Computed values

formula; system; theory; remark; segregation energy relative to a substitutional site in bulk NiSi2 (negative = favorable segregation) [eV]
Si in place of Ni at the Σ = 5 (210) symmetric tilt grain boundary (tilt axis [001]) in fluorite NiSi2; substituting for Ni 2.1 Å from the boundary plane, one antisite atom per 1.30 nm²; r²SCAN; "not checked against measurements; the antisite atom relaxes over 1 Å off that site"; -0.92